DFT results

crystal & space group & system & functional & remark & result \\
\hline
the reactant complex of the gas-phase protolysis Ti(CH3O)2Br2 + CH3OH → Ti(CH3O)3Br + HBr & - & singlet & ωB97X-D3(BJ) & - & r_H–Br (bond formed during the reaction) 2.62 Å; bond order (Mayer) of the H–Br bond formed on going from reactants to products 0.03 \\
TiSi$_{2}$ (titanium silicide) & Cmcm & self-supporting film (orientation (110), thickness 0.8 nm), 14 atomic layers, both faces Si-terminated and cut 0.40 Å above the next Si layer, 300 K, current along [001] & r2SCAN meta-GGA & not checked against measurements & Sharvin conductance per unit width 4.75 G₀/nm; specific ballistic conductance G$_{b}$/A 0.462 ×10¹⁵ S/m²; ballistic G/A as a fraction of the bulk value 1.23; conductivity normalised by its bulk value at the same constant τ 0.724 \\
substitutional In on the S site in freestanding 1T-HfS$_{2}$ monolayer & - & - & r2SCAN+rVV10 & depends on the cell's size; not checked against measurements & formation energy in the 0 charge state from solid In and α-S 4.17 eV \\
GaAs (gallium arsenide) & F-43m & interstitial Ni atom at the Ga-type core of a perfect 60-degree dislocation, Burgers vector 1/2⟨110⟩, line along ⟨110⟩, glide plane (111), core structure: glide set, with a 5/7 ring and a single period, one defect per 16.0 Å of line & HSE06 on r2SCAN geometries & not checked against measurements & thermodynamically stable defect charge state at the core, midgap Fermi level 0.00 e; thermodynamically stable defect charge state in bulk, midgap Fermi level 0.00 e; charge transition level ε(0/-2) at the dislocation core, relative to the bulk VBM 1.02 eV; (+1/0) transition level above the bulk valence band maximum for the defect in bulk material 0.60 eV \\
zinc-blende GaP & F-43m & Nb on Ga's site, charge +1, spin 1/2, about D2d symmetry, nucleus: Nb with 4 P at 2.42 Å, part of the defect and with the most spin & HSE06 hybrid DFT & not checked against measurements & C$_{Q}$(⁹³Nb) -48.6 MHz; EFG asymmetry (V$_{xx}$ − V$_{yy}$)/V$_{zz}$ 0.00 \\
GeH$_{4}$ on the wurtzite ZnO(10-10) facet, hydroxylated with 3.0 terminal and 3.0 bridging OH per nm² and carrying 3.0 H$_{2}$O per nm² & - & coverage 0.75 per nm², intact & r2SCAN+rVV10 & - & min. nonbonded d(H···Zn), H in adsorbate, Zn in surface 2.89 Å; largest change in Ge–H bond distance upon adsorption 0.006 Å \\
amorphous In-Ga-Zn-O (In:Ga:Zn = 10:1:1) & - & O atom (bonded to 4 In; 2.97 Å from the defect) at an O vacancy (charge +2; the missing O was bonded to 4 In; nearest metals In at 2.2 Å, In at 2.4 Å, In at 2.7 Å, In at 2.8 Å and In at 3.5 Å) & HSE06 on r2SCAN geometries & such values missed their lab check; a learned potential made the glass & NQCC C_Q for ¹⁷O 4.44 MHz \\
A-type La$_{2}$O$_{3}$ & - & nitrogen-for-oxygen substitution neighboring an aluminum-for-lanthanum substitution, charge +4, at a 4-fold site of O, C1 symmetry, local vibrational mode: the 3rd highest of 6, mainly a stretch of O-Al & r2SCAN meta-GGA & its lab check passed, but had no case like this & harmonic isotopic shift on replacing ¹⁶O with ¹⁸O at a site 1.75 Å from the defect's Al -16.0 cm-1 \\